Computed values

rev-vdW-DF2 gives NiCl2* dissociation to NiCl* and Cl* on the Al/Ni-terminated NiAl(110) surface at a preadsorbed Al coverage of 12.8 nm⁻² (0.94 nm² cell) a transition-state Ni–Cl bond length for the bond being broken of 2.62 Å, a magnitude of the imaginary frequency at the transition state in the rigid-slab approximation of 82 cm-1 and a ZPE correction to the forward barrier of -0.02 eV.